First-principles data

Compound & Space group & Functional & Remark & Density of states within about 0.4 eV of the Fermi level [states/eV per atom] & Spin polarisation near the Fermi level [%] & Largest spin moment on one atom [μB] \\
\hline
AgP2VS6 & P2/c & r²SCAN+D3(BJ) & not the ground state & 0.251 & 70.20 & 1.903 \\